{"formula": "gaseous Co(SiClF2)Cl", "xc": "PBE0-D3(BJ)//ωB97X-D3(BJ)", "remark": "a ground state's spin is unsure", "energy of the S = 1/2 state relative to the S = 3/2 state [kJ/mol]": 38.9}